Q: What does one-shot HSE06 on r²SCAN+rVV10 orbitals and geometries give for a slab model of the orthorhombic Pca21 ZrO2 (100) surface (free-standing, 6 cation layers) (polar axis c, in-plane lattice relaxed, with areas as cut, bare) (remark: not checked against measurements; the film left that phase as it relaxed, and what it became depends on the search)?
A: The surface excess energy per unit area relative to the parent crystal, averaged over both sides is 0.802 J/m^2 and the excess energy over the monoclinic bulk crystal (space group P21/c) is 277.0 meV per cation.